the reaction hfac* + HI* → Hhfac* + I* on Ir(111), Hhfac: hexafluoroacetylacetone (enol), hfac: hexafluoroacetylacetonate
functional: r2SCAN+rVV10//rev-vdW-DF2
remark: not checked against measurements
reaction energy for separately adsorbed reactants and products: -1.98 eV

α-cristobalite SiO2(101) with 4.9 single Si-OH groups per nm², reaction O-Mg(C5H5)* + NH3 → O-Mg(NH2)* + CpH (co-reactant's ligand exchange; following O-H* + MgCp2 → O-Mg(C5H5)* + CpH; the grafted Mg is bonded to one O and one OH of the surface), lateral cell area of 1.63 nm²
functional: HSE06-D3(BJ)//r2SCAN+rVV10
remark: not checked against measurements; other bonds change too
reaction energy from separated reactants to separated products: -0.56 eV
pre-desorption reaction energy, from separated reactants to adsorbed products: -1.11 eV
energy of desorption of the gaseous product: 0.55 eV

bare ruthenium(0001), reaction RuO4 → RuO3* + O* at a full inhibitor layer of 1,2,4-triazole (bound by triazole → C2H3N3*; 3.8 per nm²), slab cell with a surface area of 1.57 nm²
functional: rev-vdW-DF2//r2SCAN+rVV10
remark: not checked against measurements; its electronic state is in doubt
energy of the adsorbed products relative to the separated reactants: -1.89 eV

Al(CH3)3F* dissociation into Al(CH3)2F* and CH3* on Mo(111)
functional: r2SCAN+rVV10//rev-vdW-DF2
remark: this method puts whole depositions too far uphill
reaction energy for separately adsorbed reactants and products: -1.92 eV